First-principles data

Al3Mn4Si5 in P4mm, #99; r2SCAN; volume 11.8 Å³/atom
Ga10ON8 in P3m1; r2SCAN; volume 12.1 Å³/atom
Be4C5Hf3 in R-3m, #166; r2SCAN; volume 9.9 Å³/atom
Al3BS6 in Pmn2_1, #31; r2SCAN; volume 21.9 Å³/atom
B3Ga5O12 in R-3c, #167; HSE06; volume 9.3 Å³/atom
Ag2PPd6 in Fm-3m, #225; r2SCAN; volume 16.0 Å³/atom
Bi2O7Sn2 in P2_12_12_1, #19; r2SCANh; volume 14.0 Å³/atom
LiCrSb4O8 in P-4b2; r2SCAN; volume 14.8 Å³/atom
Al2BCY6 in Fm-3m, #225; r2SCAN; volume 24.3 Å³/atom
Al6ScY in P4/mmm, #123; r2SCAN; volume 18.1 Å³/atom
Cu3Si2 in R-3m, #166; r2SCAN; volume 12.2 Å³/atom
CeTh7O16 in Fm-3m; HSE06; volume 14.3 Å³/atom
Li3Lu4Na3O9 in P2_1/m, #11; HSE06; volume 12.3 Å³/atom
Ca7LaPt2 in C2/m, #12; r2SCAN; volume 37.5 Å³/atom
AlRe2Ti in Fm-3m, #225; r2SCAN; volume 14.6 Å³/atom
Al3Ga2Zn in P-3m1, #164; PBEsol; volume 16.2 Å³/atom
As3B4Si in I-42m, #121; r2SCAN; volume 13.5 Å³/atom
CdGeRb2S4 in Pca2_1, #29; r2SCAN+rVV10; volume 27.5 Å³/atom
O6RaRbWY in F-43m, #216; r2SCAN; volume 14.9 Å³/atom
AcLa2Nb2O12Ta in Cmc2_1, #36; r2SCAN; volume 13.9 Å³/atom
Sc17Ti18N36 in I-4m2; PBEsol; volume 10.2 Å³/atom
Au5CdSi in Cm; r2SCAN; volume 18.0 Å³/atom
NdYO2(O2) in Cm; r2SCAN; volume 13.7 Å³/atom
EuLaSbTe in P4/mmm, #123; r2SCANh; volume 35.5 Å³/atom